Calculated properties

* clean Si(001)-(2×1) under +1.5% biaxial strain, reaction SiH3CH3(g) → SiH2CH3* + H* (dissociative adsorption) at the two atoms of one dimer (bare Si and bare Si), 2.44 nm² slab cell: transition-state theory on r²SCAN+rVV10 (remark: this method missed its lab check on barriers) log10 of the rate constant of crossing the barrier in s⁻¹ (from the adsorbed state, 400 °C) 10.0
* β-Si3N4(0001) with 6.0 × 10¹⁴ NH2/cm² and 6.0 × 10¹⁴ NH/cm², etch step (*N)2(*NH)Ti(NH2) + HCl(g) → (*N)2(*NH)TiCl + NH3(g) (HCl replacing NH2; Ti in place of the reacting Si atom), periodic slab with a lateral area of 1.50 nm²: transition-state theory on HSE06-D3(BJ)//r²SCAN+rVV10 (remark: r2SCAN+rVV10 missed its lab check on barriers; a higher saddle may lie on the way; the saddle covers only a later part of the step) log10 of the rate constant of crossing the barrier in s⁻¹ (from the start of the path, 25 °C) 11.3, log10 of the rate constant of crossing the barrier in s⁻¹ (from the start of the path, 250 °C) 12.1
* germanium (100)-(2×1) with a single chlorine on each dimer atom, etch step (*Ge)GeCl3 + Br(g) → *Ge• + GeBrCl3(g) (Br• breaking the last Ge-Ge back bond; once the site has reacted with 2 Cl2), lateral cell area of 1.28 nm²: transition-state theory on rev-vdW-DF2//r²SCAN+rVV10 (remark: r2SCAN+rVV10 missed its lab check on barriers; includes the strain of a crowded layer; semilocal DFT tends to lower or remove radicals' barriers) log10 of the rate constant of crossing the barrier in s⁻¹ (from the adsorbed state, 25 °C) 7.5, log10 of the rate constant of crossing the barrier in s⁻¹ (from the adsorbed state, 250 °C) 9.6, log10 of the rate constant of crossing the barrier in s⁻¹ (from the adsorbed state, 600 °C) 10.8
* SiO2 (amorphous, OH coverage 4.1 nm⁻²), reaction (O)2BCl* + H2O → (O)2B(OH)* + HCl (co-reactant's ligand exchange; following O-H* + BCl3 → O-BCl2* + HCl and then O-H* + O-BCl2* → (O)2BCl* + HCl; the grafted B is bonded to two O of the surface), periodic cell with a 1.45 nm² cross section: transition-state theory on HSE06-D3(BJ)//r²SCAN+rVV10 (remark: r2SCAN+rVV10 missed its lab check on barriers; one patch of a glass that a learned potential made) log10 of the rate constant of crossing the barrier in s⁻¹ (from the adsorbed state, 300 °C) 9.0, log10 of the rate constant of crossing the barrier in s⁻¹ (from the adsorbed state, 400 °C) 9.5